{"formula": "Pb₂SrTe₃ (112̄0) surface", "sg": "No. 164", "case": "6.9 Å slab", "xc": "GW (G0W0@r2SCAN)", "calculated E_gap [eV]": 1.32}
{"formula": "Ga₂La₂Mg", "case": "film with its surfaces parallel to the (100) planes, ca. 8 Å thick, in the ordered crystal's own setting, outermost Ga sites occupied by Al", "xc": "HSE06", "calculated E_gap [eV]": 0.00}
{"formula": "Ge₂LaPtRh", "case": "film with its surfaces parallel to the (100) planes, ca. 8 Å thick, in the ordered crystal's own setting, outermost Pt sites occupied by Ru", "xc": "optB88-vdW", "calculated E_gap [eV]": 0.00}
{"formula": "AgCa₂ (100) surface", "sg": "No. 139", "case": "5.5 Å slab", "xc": "PBEsol", "calculated E_gap [eV]": 0.00}
{"formula": "TaTi4Nb4", "sg": "Fmm2", "xc": "r2SCAN+D3(BJ)", "calculated E_gap [eV]": 0.00}
{"formula": "CaLi₄Sb₂ (101̄1) surface", "sg": "No. 166", "case": "7.9 Å slab", "xc": "r2SCAN+rVV10", "calculated E_gap [eV]": 1.03}
{"formula": "RhZn", "sg": "Pm-3m", "case": "(110) surface, 6.3 Å film", "xc": "BLYP", "calculated E_gap [eV]": 0.00}
{"formula": "InScZr (101̄0) surface", "sg": "No. 194", "case": "13.0 Å slab", "xc": "HSE06", "calculated E_gap [eV]": 0.00}
{"formula": "FePRe", "case": "film with its surfaces parallel to the (010) planes, ~8 Å thick, outermost Fe replaced by Co", "xc": "r2SCAN", "calculated E_gap [eV]": 0.00}
{"formula": "BaCaF₂ (101̄0) surface", "sg": "No. 166", "case": "5.0 Å slab", "xc": "r2SCAN", "calculated E_gap [eV]": 0.00}
{"formula": "YAlO₃ (yttrium orthoaluminate)", "sg": "No. 74", "xc": "HSE06@PBE", "calculated E_gap [eV]": 6.24}
{"formula": "AsS₄Y", "sg": "No. 2", "case": "2D sheet, 2 layers thick", "xc": "LDA", "calculated E_gap [eV]": 1.51}
{"formula": "SrCuCo2F8", "sg": "Cmmm", "case": "(010) surface, 10.8 Å film", "xc": "HSE06", "calculated E_gap [eV]": 2.04}
{"formula": "CrFe₂Pd₈ (001) surface", "sg": "No. 12", "case": "11.6 Å slab", "xc": "HISS", "remark": "not the ground state", "calculated E_gap [eV]": 0.00}
{"formula": "CsH₃Na₂ (100) surface", "sg": "No. 71", "case": "8.2 Å slab", "xc": "TPSS", "calculated E_gap [eV]": 3.29}
{"formula": "NaGdSe2", "sg": "R-3m", "case": "(11-20) surface, 8.3 Å film", "xc": "HSEsol", "calculated E_gap [eV]": 2.61}